compound	symmetry	case	method	remark	result
non-crystalline Ta2O5	-	reaction Ta-O + CH3OH → Ta-OCH3 + H-O of one molecule with one Ta-O bond, at one 1.84 Å bond picked as typical, with the attacked Ta bonded to 6 O, and the leaving O to 2 Ta at an angle of 145° to the bond	transition-state theory on r²SCAN+rVV10	not checked against measurements; a learned potential made the glass; other bonds change too; the search is unsure in glasses with a metal; rough, as the saddle's unstable mode wasn't resolved; the attacked bond doesn't fully break; includes a lasting rearrangement of the glass; a higher saddle may lie on the way; the search may have missed a lower form; no tunnelling or back reaction	log₁₀ k_eff (effective rate per bond in s⁻¹, equilibrium with 1 bar gas, 400 °C) -11.4; log₁₀ k_eff (effective rate per bond in s⁻¹, equilibrium with 1 bar gas, 900 °C) -5.4
amorphous InGaZnO4 (cooled at 3 K/ps)	-	O atom (bonded to 1 In, 1 Ga and 2 Zn; 2.64 Å from the defect) at an O vacancy with one H 3.4 Å away (charge -1; as H on metal; the missing O was bonded to 2 Ga and 2 Zn; the metals nearest to the vacant site are Zn at 1.3 Å, Zn at 1.6 Å, Ga at 2.3 Å, In at 2.8 Å and Ga at 3.2 Å)	LAK on r²SCAN geometries	such values missed their lab check; a learned potential made the glass; it may ionize in a larger cell; metals trap two of the electrons, and in HSE06 such forms are almost never as stable as charge +1	¹⁷O quadrupole coupling constant (C_Q) -2.83 MHz
gas-phase dissociative electron attachment e⁻ + InMe2(SiMe3) → InMe(SiMe3) + CH3⁻	-	-	CCSD(T)//ωB97X-D3(BJ)	not checked against measurements	thermodynamic threshold energy at 0 K 2.61 eV
amorphous oxide of In and Ga in the atomic ratio 1:5	-	Ga atom (neighbours O at 1.76, 1.82, 1.85 and 1.88 Å; nearest metal Ga at 3.05 Å; 2.88 Å from the defect) at an O vacancy (charge +2; the missing O was bonded to 2 Ga; nearest metals Ga at 2.7 Å, Ga at 2.7 Å, Ga at 2.9 Å, Ga at 2.9 Å and Ga at 3.4 Å)	r²SCAN	not checked against measurements; a learned potential made the glass; includes a lasting rearrangement of the glass; without the cell's charged background, about 0.2 eV higher per unit of positive charge; with the core hole its sign may differ	initial-state chemical shift of the Ga 1s binding energy from its mean in the defect-free film -0.54 eV; initial-state ΔBE(Ga 1s) vs. the same atom without the defect -0.91 eV
trigonal yttrium oxyfluoride	-	silver interstitial (Ag(i)), in the growth that favours it most, with chemical potentials relative to the elements of 0 eV for Ag	r²SCAN with HSE06 band edges	a lower state may be missing; an unsure finite-size correction; not checked against measurements	defect formation energy at the valence band maximum (q = +3) -0.88 eV
ruthenium	P6_3/mmc	defect pair of copper and off-center chlorine, each replacing one ruthenium atom,, 96-site supercell, 2.73 Å apart, on lattice sites 2.65 Å apart, sharing 2 host neighbours, Cl beside 4 Ru	r²SCAN	this method missed its lab check on indium's pairs in Cu and Ag; may include binding to the vacancy beside Cl	binding energy (positive for attraction) 0.395 eV
amorphous In-Ga-Zn oxide (In:Ga:Zn = 3:1:2)	-	In atom (bonded to 5 O; to 6 O without the defect; 2.26 Å from the defect) at an O vacancy (charge 0; the missing O was bonded to 3 In and 1 Ga; nearest metals In at 1.9 Å, In at 2.1 Å, In at 2.3 Å, Ga at 2.9 Å and Zn at 3.3 Å)	r²SCAN	not checked against measurements; a learned potential made the glass; with the core hole its sign may differ	initial-state chemical shift of the In 1s binding energy from its mean in the defect-free film 0.14 eV; initial-state ΔBE(In 1s) vs. the same atom without the defect 0.28 eV
N2 as a molecular interstitial in an amorphous oxide with cation composition Ga:Zn = 1:5	-	mean over sites beside voids	HSE06 (relaxed in HSE06) + transition-state theory with r²SCAN prefactors	a learned potential made the glass; not checked against measurements; a lower hop is often missed; one hop doesn't show how mobile it is	log10 of the lowest-barrier hop rate per second for N2 migration, charge 0, at 100 °C -7.6; log10 of the lowest-barrier hop rate per second for N2 migration, charge 0, at 250 °C -1.7; log10 of the lowest-barrier hop rate per second for N2 migration, charge 0, at 400 °C 1.5